DFT results

crystal & case & theory & remark & result \\
\hline
Ir(acac)(CO)$_2$* → Ir(CO)$_2$* + acac* on Ir(211) with 5.5 H per nm² preadsorbed & 1.82 nm² cell, acac: acetylacetonate & RPBE//rev-vdW-DF2 & - & E$_{TS}$ relative to the gas-phase reactant -0.28 eV; ΔE$_{TS}$ relative to the clean surface (gas-phase reference for both) 1.77 eV \\
CH$_3$OH(ads) → CH$_3$O(ads) + H(ads) on MeCp-covered Ru(0001) (1.9 MeCp/nm²) & supercell area of 1.59 nm² & rev-vdW-DF2 & this method missed its lab check on clean surfaces' barriers; any barrier to entering the layer is left out & E$_{TS}$ relative to the gas-phase reactant 0.00 eV \\
reaction Si$_2$Cl$_6$* → 2 SiCl$_3$* on Si-terminated NiSi$_2$(111) precovered with 15.6 Si per nm² & supercell area of 1.15 nm² & RPBE//rev-vdW-DF2 & a lower path, on which other bonds change too, may exist; only an estimate, as no saddle converged; further bonds break past the saddle & E$_{TS}$ relative to the gas-phase reactant 3.38 eV \\
the reaction MoO2Cl2* → MoO2Cl* + Cl* on Mo(321) precovered with 16.2 B per nm² & 1.11 nm² cell & RPBE//rev-vdW-DF2 & the barrier may be far too high, as the path may not begin at the reactant's lowest pose; the search may have missed a lower arrangement of the layer & E$_{TS}$ relative to the gas-phase reactant -1.17 eV \\
surface reaction SiH$_4$* → SiH$_3$* + H* on the (111) face of NiSi with mixed Ni–Si termination and 1.9 preadsorbed OCH(CH3)CH2N(CH3)2 per nm² & 1.54 nm² cell, dmap: 1-dimethylamino-2-propoxide & r2SCAN+rVV10//rev-vdW-DF2 & the same calculation in rev-vdW-DF2 missed its lab check on clean surfaces' barriers; the layer has a lower arrangement that the search missed & E$_{TS}$ relative to the gas-phase reactant -0.07 eV \\
the reaction Rh(cod)(Cp)* → Rh(cyclo[CCHCHCHCH])(cod)* + H* on Rh(211) precovered with 7.9 O per nm² & 1.78 nm² cell, cod: 1,5-cyclooctadiene & optB88-vdW//rev-vdW-DF2 & the same calculation in rev-vdW-DF2 missed its lab check on clean surfaces' barriers; the surface itself rearranges; the layer rearranges into a higher form than its reference, and a lower one may exist & E$_{TS}$ relative to the gas-phase reactant -0.02 eV; ΔE$_{TS}$ relative to the clean surface (gas-phase reference for both) 2.43 eV \\
elementary step SiH$_3$CH$_3$* → CH$_3$* + SiH$_3$* over the Co/Si termination of CoSi(100) after deposition of 20.5 Co atoms per nm² & supercell area of 1.17 nm² & rev-vdW-DF2 & this method missed its lab check on clean surfaces' barriers; the path may rise further; only an estimate, as no saddle converged; further bonds break past the saddle & E$_{TS}$ relative to the gas-phase reactant -1.55 eV \\
dissociation of adsorbed SiH$_3$N(CH$_3$)$_2$ into adsorbed N(CH$_3$)$_2$ and SiH$_3$ on Si-terminated Mo$_3$Si(110) with 17.7 preadsorbed Mo atoms per nm² & supercell area of 1.35 nm² & rev-vdW-DF2 & this method missed its lab check on clean surfaces' barriers; further bonds break past the saddle & E$_{TS}$ relative to the gas-phase reactant -3.34 eV; ΔE$_{TS}$ relative to the clean surface (gas-phase reference for both) -2.62 eV \\
RuF5* → RuF4* + F* on the Al-terminated RuAl(100) surface with 5.6 CH3/nm² preadsorbed & 1.07 nm² surface supercell & r2SCAN+rVV10//rev-vdW-DF2 & the same calculation in rev-vdW-DF2 missed its lab check on clean surfaces' barriers; the layer rearranges into a higher form than its reference, and a lower one may exist; any barrier to entering the layer is left out & E$_{TS}$ relative to the gas-phase reactant -7.05 eV \\
WSi$_2$(112) surface reaction SiH$_2$I$_2$* → SiH$_2$I* + I* (tetragonal structure, Si-terminated slab, 5.6 at./nm² of preadsorbed I) & supercell area of 1.24 nm² & rev-vdW-DF2 & this method missed its lab check on clean surfaces' barriers; the layer has a lower arrangement that the search missed; the surface itself rearranges; the layer rearranges into a higher form than its reference, and a lower one may exist; may include a further rebuilding of the surface & E$_{TS}$ relative to the gas-phase reactant 1.20 eV; ΔE$_{TS}$ relative to the clean surface (gas-phase reference for both) 1.67 eV \\
the reaction Ni(CH2CHCH2)(Cp)* → Ni(cyclo[CCHCHCHCH])(CH2CHCH2)* + H* on Ni-terminated δ-Ni2Si(100) (axes b < a < c) precovered with 3.8 Cl per nm² & 1.05 nm² cell & RPBE//rev-vdW-DF2 & the layer rearranges into a higher form than its reference, and a lower one may exist & E$_{TS}$ relative to the gas-phase reactant 1.67 eV \\
the reaction Co(iPr-dad)2* → Co(iPr-dad)* + iPr-dad* on Si-terminated CoSi2(111) precovered with 6.1 H per nm² & 1.49 nm² cell, iPr-dad: 1,4-diisopropyl-1,4-diazabutadiene & RPBE//rev-vdW-DF2 & a structure isn't fully relaxed; any barrier to entering the layer is left out & E$_{TS}$ relative to the gas-phase reactant 2.45 eV \\
reaction SiH3N(CH3)2* → N(CH3)2* + SiH3* on Si-terminated IrSi(011) (axes b < a < c) precovered with 5.1 F per nm² & supercell area of 1.57 nm² & rev-vdW-DF2 & this method missed its lab check on clean surfaces' barriers; the surface itself rearranges; any barrier to entering the layer is left out; only an estimate, as no saddle converged & E$_{TS}$ relative to the gas-phase reactant -0.29 eV \\
fragmentation of surface-bound AlH(CH$_3$)$_2$ into surface-bound AlH(CH$_3$) and CH$_3$ on Al$_3$Sc(111) with Al/Sc termination and a pre-existing Sc adlayer of 10.3 atoms nm⁻² & supercell area of 1.16 nm² & r2SCAN+rVV10//rev-vdW-DF2 & the same calculation in rev-vdW-DF2 missed its lab check on clean surfaces' barriers; the program warned about an electronic state; further bonds break past the saddle & E$_{TS}$ relative to the gas-phase reactant -2.63 eV \\
the reaction SiH2I2* → SiH2I* + I* on Si-terminated PtSi(011) (axes b < a < c) precovered with 17.7 Pt per nm² & 1.58 nm² cell & r2SCAN+rVV10//rev-vdW-DF2 & the same calculation in rev-vdW-DF2 missed its lab check on clean surfaces' barriers; the saddle is mainly another motion than the bond's breaking; further bonds break past the saddle & E$_{TS}$ relative to the gas-phase reactant -1.37 eV; ΔE$_{TS}$ relative to the clean surface (gas-phase reference for both) -0.80 eV \\
dissociation of adsorbed SiH$_3$CH$_3$ into adsorbed CH$_3$ and SiH$_3$ on Si-terminated NbSi$_2$(10$\bar{1}$2) with 16.9 preadsorbed Nb atoms per nm² & supercell area of 1.53 nm² & optB88-vdW//rev-vdW-DF2 & the same calculation in rev-vdW-DF2 missed its lab check on clean surfaces' barriers; the surface itself rearranges; the layer rearranges into a lower form than its reference; the layer is metastable; only an estimate, as no saddle converged & E$_{TS}$ relative to the gas-phase reactant -1.62 eV \\